SrMgAg2Au3 [C2], at the lattice parameters of CaMgAg2Au3 by N12 -> mean density of states in a window of roughly ±0.2 eV centred on EF 0.341 states/eV per atom
Fr4HgP2 [R-3m] by PET-MAD-S 1.6 (machine-learned potential) -> lowest optical phonon frequency at Γ (imaginary shown as negative) 28.05 1/cm
Lu4Sc2RhO12 [P1] by r2SCAN+rVV10 (remark: doubtful) -> reciprocal of the direction-averaged inverse hole effective mass 2.248 m_e
Ba5LiZn4 [P4/mmm] by r2SCAN meta-GGA -> mass per unit volume 4.439 g cm⁻³, ⟨dNN⟩ 3.545 Å, lattice constant a 4.094 Å, c lattice constant 21.32 Å, ⟨d⟩ from the Li site to its 8 NNs 3.871 Å
Mg6SnO8 [Fm-3m], +0.75% isotropic strain within the (001) plane by r2SCAN0 -> calculated band gap 6.72 eV
Al2Ge3 [Fmmm] by r2SCAN meta-GGA -> mean atomic volume 17.5 A^3/atom
CaCrRh2 [P4/mmm] by r2SCAN meta-GGA -> stiffness matrix element C12 70.48 GPa, stiffness matrix element C13 93.71 GPa, stiffness matrix element C33 172.4 GPa, stiffness matrix element C44 49.15 GPa, max. atomic spin moment ms 2.767 Bohr magnetons, Poisson's ratio (Hill) 0.322
Ca2CN2H2 [P-3m1] by rev-vdW-DF2 -> electron band mass 0.84 m_e
InAl3P2As2 [R3m] by vdW-DF2 -> mean atomic volume 25.1 A^3/atom
PbCdTe2 [P4/mmm] by DFT (PBEsol) -> mean atomic volume 27.9 A^3/atom
TiRu2MoN4 [P-3m1] by SevenNet-0 (machine-learned potential) -> stiffness matrix element C44 30.48 GPa, Poisson's ratio (Hill) 0.442, polycrystalline longitudinal sound velocity 7.465 km s⁻¹, transverse wave speed cT in a polycrystalline solid 2.401 km s⁻¹, Debye temperature (elastic) 368.3 K
2H-NbS2, -1% axial strain in the [11-20] direction by r2SCAN+D3(BJ) -> mean density of states in a window of roughly ±0.2 eV centred on EF 0.868 states/eV per atom, strain-induced change in total energy 1.039 meV/atom, longitudinal stress in uniaxial tension (+) or compression (−) -1.686 GPa
Rh4Au2Ni5 [P-1] by HSE06 hybrid DFT (remark: doubtful: the cell isn't fully relaxed) -> formation enthalpy -0.07 eV atom⁻¹
IrGa2O6 [Pnnm], +2% axial strain in the [100] direction by HSE06 hybrid DFT -> calculated band gap 0.00 eV
Ta4ZrFe5 [P4/mmm], at 6 GPa by r2SCAN meta-GGA -> lattice constant a 3.047 Å, c lattice constant 15.38 Å, mass per unit volume 12.72 g cm⁻³, ⟨dNN⟩ 2.623 Å, ⟨d⟩ from the Ta site to its 8 NNs 2.623 Å
NbMo2SiC4 [P3m1], P3m1 configuration, 10% heteroatomic pairs by mBEEF (remark: doubtful: it includes the strain energy of another functional's geometry) -> formation enthalpy 0.30 eV atom⁻¹